Simulation summary

Within rev-vdW-DF2//r2SCAN+rVV10, the reaction Ru(EtCp)2 → RuC14H17* + H* (Ru(EtCp)2 = bis(ethylcyclopentadienyl)ruthenium) at a full inhibitor layer of (dimethylamino)trimethylsilane (bound by SiMe3(NMe2) → SiC3H9* + C2H6N*; 0.7 per nm²) on amorphous SiO2 after drying, with exposed, strained Si and a free OH coverage of 1.4 per nm² (supercell area of 1.45 nm²) (remark: not checked against measurements; one patch of a glass that a learned potential made; the slab has a lower form) is found to have an E(adsorbed products) − E(separated reactants) of -0.04 eV.
The reaction O-H* + HfCpCl3 → O-HfCl3* + CpH (HfCpCl3 = trichloro(cyclopentadienyl)hafnium) at a full inhibitor layer of acetic acid (bound by AcOH + OH* → C2H3O2* + H2O; 6.7 per nm²), less one molecule per cell, on a-HfO2 with a surface OH coverage of 6.7 per nm² (supercell area of 1.19 nm²) was studied in HSE06-D3(BJ)//r2SCAN+rVV10 (remark: not checked against measurements; a surface atom is drawn up, over an unknown barrier; one patch of a glass that a learned potential made), where its E(adsorbed products) − E(separated reactants) equals -0.60 eV and its E(separated products) − E(separated reactants) equals -0.17 eV.
The reaction Si-H* + RuO4 → Si-(RuO4·H)* on Si(100)-(2×1), with one NH2 and one H on each dimer, and every NH2 on the same side of the row (1.18 nm² cell) was studied in rev-vdW-DF2//r2SCAN+rVV10 (remark: not checked against measurements), where its annealed-surface reaction energy, separated reactants to adsorbed products equals -3.88 eV.
Within rev-vdW-DF2//r2SCAN+rVV10, the reaction Ge-H* + MoOCl4 → Ge-(MoOCl4·H)* on Si0.5Ge0.5(100), with OH on each dimer's Si and H on its Ge, on alternate sides of the row (1.22 nm² cell) (remark: not checked against measurements; one random arrangement of the alloy) is found to have an E(adsorbed products) − E(separated reactants) of -0.60 eV.
Within RPBE//r2SCAN+rVV10, the reaction Mo(PhEt)2 → Mo(PhEt)* + PhEt (Mo(PhEt)2 = bis(ethylbenzene)molybdenum) on TiN(111) covered by a complete O layer continuing the N sublattice, with H on one third of the O atoms (supercell area of 1.62 nm²) (remark: not checked against measurements) is found to have an E(separated products) − E(separated reactants) of 0.94 eV.
Within r2SCAN+rVV10, the reaction MoCl5 → MoCl4* + Cl* on clean (100) facet of Cu (supercell area of 1.01 nm²) (remark: not checked against measurements) is found to have an E(adsorbed products) − E(separated reactants) of -4.84 eV.
The reaction [C9H21NO3Si]H* + HfCl4 → [C9H21NO3Si]HfCl3* + HCl at a full inhibitor layer of (3-aminopropyl)triethoxysilane (bound by APTES → SiC9H22NO3* + H*; 1.7 per nm²), less one molecule per cell, on amorphous Si3N4 with 4.3 NH2 and 4.3 NH per nm² (1.16 nm² cell) was studied in r2SCAN+rVV10 (remark: not checked against measurements; its edge-sharing tetrahedra may be unusually reactive; one patch of a glass that a learned potential made; the slab has a lower form), where its E(separated products) − E(separated reactants) equals -0.19 eV.
The reaction MoO2Br* + H2 → (MoO2Br·H2)* (with its H-H bond parted) on amorphous WO3 with 4.1 OH/nm² (native-oxide model for W) after O-H* + MoO2Br2 → O-MoO2Br* + HBr (supercell area of 1.46 nm²) was studied in HSE06-D3(BJ)//r2SCAN+rVV10 (remark: not checked against measurements; one patch of a glass that a learned potential made; the path was followed in a higher electronic state), where its E(adsorbed products) − E(separated reactants) equals -0.62 eV.